We ran HSE06 hybrid DFT on Y2CuZn (#123) (remark: without LO-TO splitting) and found that its highest-frequency Γ mode without LO–TO splitting is 158 cm-1. We ran DFT (PBEsol) on V4CrMo3 (Fmmm) and found that its N(E) within ~0.2 eV of E_F is 0.907 states/eV per atom, its G_VRH is 78.00 GPa, its Hill-averaged Young's modulus is 211.0 GPa, its Poisson's ratio from the Hill-averaged bulk and shear moduli is 0.352, its longitudinal wave velocity of the polycrystalline aggregate is 6.420 km/s and its shear sound speed (polycrystalline) is 3.064 km/s. We ran r2SCAN meta-GGA on SrCa2PbSe4 (P2/m) and found that its m_e* is 0.32 m_e. We ran DFT-LDA on VMoIrCu (#47) and found that its V/N is 13.0 Å^3/atom. We ran r2SCAN meta-GGA on Ga2Sb4N3As3 (#25) and found that its N(E) within ~0.4 eV of E_F is 0.237 states/eV per atom. When RuCu (#38) is calculated with r2SCAN meta-GGA, the E_form is 0.25 eV/atom. We ran SOGGA11 on MgBeGe2As4 (I-4) and found that its hole effective mass (harmonic mean over directions) is 0.179 m_e. We ran r2SCAN meta-GGA on Ta2Al3In (#69) and found that its N(E) within ~0.2 eV of E_F is 0.526 states/eV per atom. When FrNa3I4 (#65) is calculated with DFT (PBEsol) (remark: doubtful), the hole effective mass (harmonic mean over directions) is 0.903 m_e. We ran DFT (PBEsol) on CrIr3 (#221) (uniaxially strained by +3% along [111]) (remark: without LO-TO splitting) and found that its highest-frequency Γ mode without LO–TO splitting is 198 cm-1. When Mg2PbS3 (#164) ((0001)-plane biaxial strain: +1%) is calculated with DFT (PBEsol), the computed energy band gap is 1.26 eV. We ran r2SCAN meta-GGA on CdZnGeSe4 (I-4) (+2.4% uniaxial strain along [100]) and found that its V/N is 25.8 Å^3/atom. When antifluorite dimagnesium carbide ((001)-plane biaxial strain: +3%) is calculated with HSE06 hybrid DFT (remark: without LO-TO splitting), the highest-frequency Γ mode without LO–TO splitting is 385 cm-1. We ran SG4 on SrPdP (#109) (uniaxially strained by -1% along [100]) and found that its N(E) within ~0.2 eV of E_F is 0.420 states/eV per atom, its strain energy is 0.653 meV/atom and its σ_uniaxial (tensile > 0) is -0.938 GPa. We ran DFT-LDA on YAlF6 (#225) ((001)-plane biaxial strain: -3%) and found that its strain energy is 27.15 meV/atom and its mean in-plane stress (negative in compression) is -10.39 GPa. When Hg2Zn4S5Se (#160) ((0001)-plane biaxial strain: -1%) is calculated with HSE06 hybrid DFT, the computed energy band gap is 1.51 eV. We ran MS1 on Sn3Si7 (#119) ((001)-plane biaxial strain: -1%) and found that its V/N is 23.7 Å^3/atom. When Sn2TiS2Se4 (P3m1) is calculated with r2SCAN+D3(BJ) (remark: doubtful), the m_e* is 0.90 m_e. We ran DFT (PBEsol) on SnHfSiGeO7 (P1) (-3.6% uniaxial strain along [001]) (remark: without LO-TO splitting) and found that its highest-frequency Γ mode without LO–TO splitting is 919 cm-1. When wurtzite cadmium selenide (#186) ([1-100], [0001] shear strain component = +3.38%) is calculated with PBEsol+SOC, the computed E_g (direct) is 0.345 eV. Measurements on unstrained CdSe (α, P63mc) find a band gap of 1.74 eV (298 K). When In2Ga3As4Sb (#160) ((0001)-plane biaxial strain: -2%) is calculated with r2SCAN meta-GGA, the strain energy is 8.733 meV/atom and the mean in-plane stress (negative in compression) is -2.734 GPa. We ran SCAN on Y2Ta2GeSi (P4mm) and found that its E_form is -0.67 eV/atom. We ran r2SCAN+D3(BJ)-ATM on Sr2ZrTiO6 (#12) ((001)-plane biaxial strain: -1.6%) and found that its strain energy is 6.615 meV/atom and its mean in-plane stress (negative in compression) is -5.236 GPa. We ran DFT (PBEsol) on HgSc2Se2Te2 (C2) and found that its bulk modulus B is 21 GPa. We ran HSE06 hybrid DFT on ZrTi2C (Cmmm) and found that its N(E) within ~0.2 eV of E_F is 0.552 states/eV per atom and its mean Fermi speed is 3.965 10⁵ m/s. When SnGeS4 (#82) ((100)-plane biaxial strain: +4.5%) is calculated with DFT-LDA, the frequency of the lowest Γ-point optical mode (negative values denote imaginary frequencies) is 58.93 cm-1. We ran HSE06 hybrid DFT on BaZn4La (#216) and found that its E_form is -0.18 eV/atom. We ran PET-OMAD-S (machine-learned potential) on Ir3Ga2Al (#123) and found that its V/N is 13.6 Å^3/atom. When Hf3Se4Te2 (#164) is calculated with rVV10, the E_form is -1.10 eV/atom. When antimony trioxide (#14) ((010)-plane biaxial strain: -1.2%) is calculated with PET-OMat-S+D3(BJ) (machine-learned potential), the frequency of the lowest Γ-point optical mode (negative values denote imaginary frequencies) is 26.16 cm-1. When CaLa2ZrO6 (#148) is calculated with r2SCAN meta-GGA, the frequency of the lowest Γ-point optical mode (negative values denote imaginary frequencies) is 65.64 cm-1. We ran r2SCAN meta-GGA on AgCu3Ga2 (P3m1) (on the lattice of AgCu3Al2) and found that its N(E) within ~0.2 eV of E_F is 0.280 states/eV per atom, its ħω_p (directional average) is 8.280 eV, its intraband plasma frequency ω_p (E ∥ ab) is 8.453 eV, its intraband plasma frequency ω_p (E ∥ c) is 7.921 eV, its directionally averaged resistivity–mean free path product is 8.179 10⁻¹⁶ Ω m² and its (ρλ)_ab is 7.514 10⁻¹⁶ Ω m².